First-principles data

Ta4Zn3 (P6/mmm), (0001) surface, ending in 3 Zn over Ta and, on the other side, ending in Ta over 2 Ta
functional: r2SCAN meta-GGA
mean surface energy γ: 2.48 J m-2
mean direction-averaged surface stress (tensile positive): 2.5 N/m